DFT results

r2SCAN+rVV10 gives a free-standing (101) film of 6 cation layers cut from tetragonal (P42/nmc) ZrO2 (indexed on a 3.6 × 3.6 × 5.2 Å cell, bare, doped with 1 Si for Zr per 45 Å² cell, dopants in the second cation layer) (remark: this method missed its lab check) a segregation energy from the film's middle (negative if favorable) of -0.141 eV per Si. PBEsol on r2SCAN+rVV10 geometries gives a free-standing (-111) film of 6 cation layers cut from monoclinic (P21/c) HfO2 (2×1 cell, bare, doped with 1 Si for Hf per 87 Å² cell, dopants in the outermost cation layer) (remark: the same calculation in r2SCAN+rVV10 missed its lab check) a segregation energy from the film's middle (negative if favorable) of -1.185 eV per Si. r2SCAN+rVV10 predicts that a free-standing (-111) slab of monoclinic (P21/c) Hf0.5Zr0.5O2 with 6 cation layers (Hf and Zr in alternate planes, bare, doped with 1 Si for Hf per 44 Å² cell, dopants in the second cation layer) (remark: this method missed its lab check) has a segregation energy from the film's middle (negative if favorable) of -0.035 eV per Si.